First-principles data

a free-standing (101) film of 8 cation layers cut from non-polar orthorhombic (Pbcn) HfO2 (indexed on a 4.9 × 5.7 × 5.2 Å cell, with 2 H2O taken up on each face per 41 Å² cell) was studied in LDA on r2SCAN+rVV10 geometries (remark: the same calculation in r2SCAN+rVV10 missed its lab check; the bare film is only metastable), where its energy change from the bare film (per H2O taken up, negative if favorable) equals -1.978 eV.

Within one-shot HSE06 on r2SCAN+rVV10 orbitals and geometries, a free-standing (011) slab of polar orthorhombic (Pca21) Hf0.5Zr0.5O2 with 4 cation layers (spontaneous polarization along c, Hf/Zr/Hf/Zr plane sequence, 3 H2O/37 Å² adsorbed on each face, 1 H⁺/37 Å² shifted from the + face to the − face) (remark: not checked against measurements; the bare film is only metastable) is found to have an energy change from the bare film (per cell, taking up H2O, negative if favorable) of -8.090 eV.

a free-standing (001) slab of polar orthorhombic (Pca21) ZrO2 with 6 cation layers (polar axis [001], 27 Å² surface cell with 1 × (N substituted for O on the P+ surface, H⁺ adsorbed on the P− surface)) was studied in PBEsol on r2SCAN+rVV10 geometries (remark: not checked against measurements; rough, as the bare film leaves this phase), where its energy change from the bare film (per pair of charges put on the faces, taking up NH3 and giving off H2O, negative if favorable) equals 2.463 eV.